HSE06 (partly with r2SCAN force constants) + T-matrix and Boltzmann transport predicts that a Be-for-C substitution in 4H-SiC [P6<sub>3</sub>mc] (4H polytype, C k site, charge state +4, off-site Be resembling an interstitial-vacancy pair, free-carrier scattering neglected, directionally averaged) (remark: the same calculation in r2SCAN missed its lab check on dopants that give free carriers; the defect's scattering is probably a little low; from a small supercell, whose images affect the defect strongly) has a defect concentration for a 10% reduction in lattice thermal conductivity at 300 K of 3e+18 per cm³ and a defect concentration for a 50% reduction in lattice thermal conductivity at 300 K of 5.7e+19 per cm³.